DFT results

Q³ α-cristobalite SiO2(101) surface (4.9 SiOH nm⁻²), band of the bend of OH bonded to B (mixed with the B-O stretch of OH bonded to B; the lower in wavenumber of 2 such; one mode per cell) at the reacting site before the step B-O-H* + HfCl4 → B-O-HfCl3* + HCl (earlier: BCl3 binds at O-H and loses Cl as HCl, then H2O replaces the grafted group's Cl with OH, releasing HCl (twice)), cell area 1.6 nm²
functional: r²SCAN+rVV10
contrib. of named motion to band: 60 %